short-circuited W(110)/Hf0.5Zr0.5O2(001)/W(110) capacitor with a polar Pca2_1 film, 8 cation planes thick, ordered alloy, bcc W strained to fit the film, abrupt single-domain model, polarization counted from cubic fluorite, with 1/2 O removed for each outermost cation at its top interface, polarized toward the top interface, at the interface that the polarization points away from by r2SCAN+rVV10 (remark: not checked against measurements) -> areal density of contacts from the film's O to the electrode's W 18.9 per nm², shortest length of contacts from the film's O to the electrode's W 2.07 Å, mean length of contacts from the film's O to the electrode's W 2.18 Å, areal density of contacts from the film's Zr to the electrode's W 13.9 per nm², shortest length of contacts from the film's Zr to the electrode's W 2.93 Å, mean length of contacts from the film's Zr to the electrode's W 3.39 Å
W(110) with adsorbed H2 and no other surface species or termination layer, coverage 0.88 per nm², reacted: split into 2 × H (on W), 1 H-H bond opened by vdW-DF2 (remark: the same calculation in r2SCAN+rVV10 missed its lab check; other products may be lower) -> reactive adsorption energy from the gas (negative if exothermic) -1.00 eV
4H-SiC, phosphorus–vacancy complex (P(C)–V(Si)), on the hexagonal site of C and the quasi-cubic site of Si, net spin 1 μB at charge -2 and 0 μB at charge -3, in a metastable form at charge -3 by HSE (remark: the same atoms are lower as another defect; such values missed their lab check) -> emission width at 0 K (hole capture at charge -3) 0.33 eV
amorphous oxide with a metal composition of In:Ga:Zn = 3:1:1, Ga atom (neighbours O at 1.88, 1.90, 1.93 and 2.03 Å; H at 1.66 Å; nearest metal Zn at 2.89 Å; 1.66 Å from the defect) at an O vacancy holding two H (charge 0; as two H on metals; the missing O was bonded to 3 In and 1 Ga; nearest metals Ga at 1.8 Å, In at 2.3 Å, In at 2.7 Å, In at 2.7 Å and In at 3.4 Å) by r²SCAN (remark: such values missed their lab check; a learned potential made the glass) -> quadrupole coupling C_Q of ⁷¹Ga 5.4 MHz, field-gradient asymmetry η 0.43
amorphous oxide with a metal composition of In:Ga:Zn = 3:1:2, O atom (bonded to 1 In and 3 Zn; to 2 In and 2 Zn without the defect; 2.93 Å from the defect) at interstitial H (charge -1; as H on metal; nearest metals Zn at 1.7 Å, Zn at 1.7 Å, In at 3.0 Å, In at 3.2 Å and Ga at 3.3 Å) by HSE06 on r2SCAN geometries (remark: such values missed their lab check; a learned potential made the glass; the structure isn't a minimum in HSE06; usually not the lowest form at this charge; includes a lasting rearrangement of the glass) -> quadrupole coupling C_Q of ¹⁷O 3.23 MHz
gaseous Rh(EtCp), name: (ethylcyclopentadienyl)rhodium by ωB97X-D3(BJ) -> shortest Rh-C distance (center to ligand) 2.246 Å, longest Rh-C distance (center to ligand) 2.256 Å
tetragonal HfSiO4 (I41/amd), molybdenum interstitial (Mo(i)), with the pure elements as reservoirs by HSE (remark: a lower state may be missing; a hybrid suits this metal reservoir poorly; not checked against measurements) -> formation energy with Fermi level in mid gap 5.75 eV, most stable charge with Fermi level in mid gap 2 e, formation energy with Fermi level at valence band top (charge +5) -8.44 eV, formation energy with Fermi level at valence band top (charge +3) -4.45 eV, formation energy with Fermi level at valence band top (charge +2) -1.47 eV, formation energy with Fermi level at valence band top (charge +1) 2.69 eV
slab of Si0.5Ge0.5(100) with OH and H bonded to the Si and Ge atoms of each dimer, respectively, on alternating sides of the row, etch step (*Ge)(*GeH)(*Si)Si(OH) + HF(g) → (*GeH)(*Si)SiF(OH) + *GeH (HF breaking the Si-Ge back bond), at the Si that starts bonded to O at 1.66, Si at 2.36, Ge at 2.39 and Ge at 2.47 Å, whose 2.39 Å bond breaks, 1.22 nm² cell by HSE06-D3(BJ)//r2SCAN+rVV10 with a ωB97M-V cluster correction (remark: r2SCAN+rVV10 missed its lab check on barriers; one random arrangement of the alloy) -> activation barrier (from the adsorbed state) 1.89 eV, transition-state energy (relative to the separated reactants) 1.26 eV, reverse barrier 2.03 eV